Calculated properties

| formula | space group | system | functional | ionization energy [eV] |
|---|---|---|---|---|
| sodium carbodiimide (Na2CN2) | C2/m | (100) slab, 14.2 Å slab | DFT-LDA | 4.35 |
| MgLu2TiO6 | P2_1/c | (010) slab, 8.3 Å slab | GGA-PBEsol | 6.00 |
| Ag2H2F5 | Immm | (100) slab, 7.1 Å slab | OFR2 | 6.96 |
| InGa3Al2N6 | P31m | (10-10) slab, 4.8 Å slab | GGA-PBEsol | 5.73 |
| CuBi3O6 | P2/m | (110) slab, 6.3 Å slab | r2SCAN+D4 | 5.31 |
| Y2ScAlO6 | P2_1/c | (010) slab, 11.1 Å slab | DFT-LDA | 6.40 |
| SrCa5O6 | C2/m | (010) slab, 5.1 Å slab | HSE | 4.00 |
| K2PbSSe | P2_1/m | (010) slab, 4.3 Å slab | GGA-PBEsol | 4.10 |